First-principles data

A Ga atom (bonded to 4 O at 1.82 to 1.88 Å) (the higher in coupling of 2 such) in amorphous InGaZnO4 (cooled at 3 K/ps) (defect-free, quenched sample 8) was studied in r²SCAN with semicore states (remark: such values missed their lab check; a learned potential made the glass), where its quadrupole coupling C_Q of ⁷¹Ga equals 18.8 MHz.

Within LAK on r²SCAN geometries, a Ga atom (bonded to 5 O; 2.16 Å from the defect) at an O vacancy (charge +2; the missing O was bonded to 3 Ga; nearest metals Ga at 2.2 Å, Ga at 2.3 Å, Ga at 2.7 Å, Ga at 3.3 Å and Ga at 3.8 Å) in amorphous Ga2O3 (a-Ga2O3) (remark: such values missed their lab check; a learned potential made the glass; the sign means little, as η is near 1) is found to have a quadrupole coupling C_Q of ⁷¹Ga of 6.5 MHz.

A Ga atom (bonded to 5 O; to 4 O without the defect; 2.24 Å from the defect) at an O vacancy holding one H (charge +1; as H on metal; the missing O was bonded to 3 Ga; nearest metals Ga at 1.7 Å, Ga at 2.0 Å, Ga at 2.2 Å, Ga at 3.5 Å and Ga at 3.5 Å) in amorphous indium gallium zinc oxide with an atomic ratio of In:Ga:Zn = 1:3:2 was studied in LAK on r²SCAN geometries (remark: such values missed their lab check; a learned potential made the glass), where its quadrupole coupling C_Q of ⁷¹Ga equals -23.0 MHz.

A Ga atom (bonded to 4 O; to 5 O without the defect; 3.11 Å from the defect) at an O vacancy holding one H (charge -1; as H on metal; the missing O was bonded to 3 Ga; nearest metals Ga at 1.8 Å, Ga at 2.4 Å, Ga at 2.5 Å, Ga at 2.6 Å and Zn at 3.0 Å) in amorphous Ga-Zn-O with Ga:Zn = 2:1 was studied in LAK on r²SCAN geometries (remark: such values missed their lab check; a learned potential made the glass; metals trap two of the electrons, and in HSE06 such forms are almost never as stable as charge +1), where its quadrupole coupling C_Q of ⁷¹Ga equals 15.1 MHz.

Within r²SCAN, a Ga atom (bonded to 6 O; 3.71 Å from the defect) at an O vacancy (charge 0; the missing O was bonded to 1 In, 1 Ga and 2 Zn; nearest metals Zn at 1.6 Å, Zn at 1.7 Å, In at 2.1 Å, Ga at 2.9 Å and Ga at 3.7 Å) in amorphous indium gallium zinc oxide with an atomic ratio of In:Ga:Zn = 1:1:2 (remark: such values missed their lab check; a learned potential made the glass; includes a lasting rearrangement of the glass; the sign means little, as η is near 1) is found to have a quadrupole coupling C_Q of ⁷¹Ga of -13.6 MHz and a field-gradient asymmetry η of 0.97.